- rearranged form of fluorinated monoclinic HfO2(-111), with F, then modified (O replaced by 2 F: 4.6 per nm²), recoil ejection of HfF4 from the surface, kick along the outward normal to the group HfF4 as a whole with ligands that it shared with its neighbours, which has 2 Hf-F and 2 F-Hf bonds to the surface and whose Hf lies 1.26 Å below the highest atom, 1.31 nm² cell at 0 K: r2SCAN molecular dynamics (remark: not checked against measurements; may be off, as the trajectory didn't conserve energy well; the threshold for a recoil of one of its atoms alone could be quite different) minimum recoil kinetic energy needed to escape the surface 4.23 eV, threshold recoil energy normalized to the frozen-atom removal energy 0.72
- polar orthorhombic (Pca21) Hf0.5Zr0.5O2, (101) film at 0% biaxial strain, one quasi-random Hf16Zr16O64 cell, uniform polarization reversal through the tetragonal structure: DFT-LDA (remark: not checked against measurements) switching barrier Eb 58.2 meV per formula unit, ferroelectric polarization Ps along c, half of the total reversal 2P_s 56.7 μC/cm²
- gas-phase dissociation Ni(dmae)2⁺ → Ni(dmae) + dmae⁺ (rearranged), dmae: 2-dimethylaminoethoxo: ωB97M-V//ωB97X-D3(BJ) (remark: not checked against measurements) E_diss at 0 K 2.68 eV
- In-Ga-Zn oxide (amorphous, 1:4:1 metal atomic ratio), O atom (bonded to 1 In, 1 Ga and 1 Zn; 2.95 Å from the defect) at interstitial H (charge -1; as H on metal; nearest metals In at 1.9 Å, In at 2.1 Å, Ga at 2.8 Å, In at 3.0 Å and Ga at 3.0 Å): LAK on r2SCAN geometries (remark: such values missed their lab check; a learned potential made the glass; usually not the lowest form at this charge) ¹⁷O C_Q 5.22 MHz
- regular aluminum–oxygen bond near the interface of amorphous Al2O3 on β-Ga2O3(-201), 1.1 Å into the amorphous Al2O3 from interface 2, total charge 0, reaction: Al-O + H2 → Al-H + H-O: HSE (remark: one path at one site in one model; not checked against measurements) initial-state energy on the reaction path, measured from the bare neutral site and isolated H2 0.46 eV, ETS relative to neutral site + H2(g) 1.59 eV, final-state energy on the reaction path, measured from the unreacted neutral site and isolated H2 1.52 eV
- sapphire (alumina), Y-C pair (Y_Al–C_O), charge -1, spin 1/2, about C1 symmetry, nucleus: Al with 5 O at 1.88 to 2.09 Å and 1 C at 1.96 Å, 1.96 Å from the atom with the most spin: PBEsol on HSE06 geometries (remark: the isotropic part lacks core polarization) isotropic ²⁷Al HFCC -18.9 MHz, ²⁷Al dipolar hyperfine coupling b (A∥ = a_iso + 2b) 2.16 MHz
- I-doped 2H-MoSe2 (P63/mmc) with 1% of Se sites substituted (3.2×10²⁰ cm⁻³), bulk layered crystal, periodic array of neutral dopants, at the undoped r2SCAN+rVV10 lattice, no spin-orbit coupling: r2SCAN on r2SCAN+rVV10 geometries (remark: not checked against measurements; the sampled k-points may miss some valleys) electron Fermi energy (EF − Ec) with the donors replaced by host atoms and their electrons compensated by jellium 0.083 eV
- wurtzite GaN co-doped with Mg (12.5% of cation sites) and W (4.17% of cation sites), stress-free, one quasi-random Ga40Mg6W2N48 cell, single domain: DFT-LDA (remark: not checked against measurements) 33 component of the piezoelectric stress tensor e 1.03 C/m², 31 component of the piezoelectric stress tensor e -0.46 C/m², 15 component of the piezoelectric stress tensor e -0.28 C/m², effective thin-film piezoelectric coefficient e31,f -0.78 C/m²
- amorphous In-Ga-Zn oxide (In:Ga:Zn = 2:1:2), Zn atom (bonded to 5 O; 3.19 Å from the defect) at interstitial H (charge -1; as a hydroxyl; nearest metals Zn at 2.5 Å, In at 2.8 Å, In at 3.0 Å, In at 3.1 Å and Zn at 3.2 Å): r²SCAN (remark: such values missed their lab check; a learned potential made the glass; metals trap two of the electrons, and in HSE06 such forms are almost never as stable as charge +1) nuclear quadrupole coupling constant C_Q of ⁶⁷Zn 21.9 MHz, electric field gradient asymmetry parameter 0.09
- Hf0.5Zr0.5O2 with the monoclinic P21/c structure and dual cation substitution by Ge (3.12%) and Ce (3.12%), stress-free, one quasi-random Hf15Zr15GeCeO64 cell: r2SCAN+rVV10 (remark: not checked against measurements) VRH bulk modulus 198 GPa, Hill shear modulus, GH 87 GPa
- diamond-cubic germanium (Fd-3m, #227), O-N pair (O_i–N_Ge), at the measured lattice, charge 0, spin 1/2, about C1 symmetry, nucleus: Ge with 3 Ge at 2.45 Å, with the most spin: DD-PBE0 on HSE06 geometries (remark: the isotropic part lacks core polarization) isotropic ⁷³Ge hyperfine constant -153 MHz, b(⁷³Ge) (hyperfine tensor with A∥ = a + 2b) -19.0 MHz
- In-Ga-Zn oxide (amorphous, 3:2:1 metal atomic ratio), O atom (of a hydroxyl; neighbours Ga at 1.91 Å (which has 4 O), In at 2.34 Å (6 O); H at 0.972 Å; 0.97 Å from the defect) at an O vacancy holding two H (charge +2; as one H on metal and a hydroxyl; the missing O was bonded to 2 In and 1 Ga; nearest metals In at 2.0 Å, In at 2.1 Å, Ga at 2.8 Å, Ga at 3.0 Å and Ga at 3.4 Å): r2SCAN ΔSCF (remark: a learned potential made the glass; without the cell's charged background, about 0.2 eV higher per unit of positive charge) O 1s chemical shift in binding energy, referenced to the average of all O sites in the defect-free film 1.99 eV